First-principles data

Compound & Symmetry & System & Method & Remark & Result \\
\hline
beta-gallium oxide & C2/m & Re-for-Ga substitution, on the 4i site with 6 O neighbours at a mean 2.00 Å & DD-RSH-CAM & spin-orbit coupling matters here, and is left out; less sure for a partly filled d or f shell; the host's gap may be too wide & (3+/2+) thermodynamic transition level above the valence band edge 1.73 eV; (3+/2+) thermodynamic transition level below the conduction band edge 4.02 eV; (2+/+) thermodynamic transition level above the valence band edge 2.46 eV; (2+/+) thermodynamic transition level below the conduction band edge 3.29 eV; (+/0) thermodynamic transition level above the valence band edge 5.42 eV; (+/0) thermodynamic transition level below the conduction band edge 0.33 eV \\
an adatom of Pt on free-standing monolayer 1T-SnS2 & - & - & dielectric-dependent range-separated hybrid r²SCAN & such values missed their lab check & (+/0) thermodynamic transition level above the valence band edge 1.63 eV; (+/0) thermodynamic transition level below the conduction band edge 1.95 eV; position of the +1/0 defect transition level relative to E_vac -6.39 eV \\